Formula	Symmetry	System	Method	Remark	Workfunction [eV]
NiClI	R3m	2D sheet, 2-layer	revPBE	doubtful	4.59
niobium monophosphide	I4_1md	(110) surface plane, film thickness 10.5 Å	optB88-vdW	-	4.11